At the r²SCAN+rVV10 level, the ligand transfer O* + COCl2 → O-COCl* + Cl*, which hands Cl to a top Mo atom (originally bonded to 6 O) on bare α-MoO3(010) (1.29 nm² cell) (remark: the slab may be too thin) shows a new chlorine–molybdenum bond length in the product of 2.38 Å and a new carbon–oxygen bond length in the product of 1.33 Å.